formula & symmetry & method & remark & result \\
\hline
YPtAuGa$_2$ & P4/nmm & r²SCAN & metallic, and in good metals electrons carry most of the heat & bulk over shear modulus 4.36; longitudinal sound speed 3.88 km/s; transverse sound speed 1.63 km/s; mean sound speed 1.84 km/s; Debye temperature 205 K; minimum lattice thermal conductivity 0.56 W/(m K) \\
beta1-NiZn & P4/mmm & r²SCAN & - & plasma frequency 6.48 eV; rms Fermi velocity 8.27 ×10⁵ m/s; resistivity times mean free path 9.80 ×10⁻¹⁶ Ω m²; lowest plasma frequency 5.52 eV; highest plasma frequency 8.07 eV; resistivity times mean free path along best axis 6.31 ×10⁻¹⁶ Ω m² \\